DFT results

Zr8C4O (space group P-4m2), neutral C-site vacancy (VC) (site 3 of 3), vs. pure elements, 26 atoms/cell by PET-OMat-S (machine-learned potential) → defect formation energy 2.2 eV
rock-salt CrN(001) surface (space group Fm-3m), thickness t = 6.1 Å by PBEsol+SOC (remark: not the ground state) → magnetic moment per atom 0.9 μB per atom
MnCr2Co6Ge3 (space group C2/m) by r2SCAN (remark: doubtful: it includes the strain energy of another functional's geometry) → excess enthalpy over a mechanical mixture of P4/mmm MnCo2Ge and P4/mmm CrCo2Ge 2.241 meV/atom
MoPt3Pd3, (0001) thin film, thickness ≈ 9 Å, indices referred to the ordered cell, Au substituted for the outermost Pd by PBEsol → ⟨dNN⟩ 2.679 Å, vertical distance between the top and bottom atoms 7.172 Å, substituent–host NN distance in the slab 2.706 Å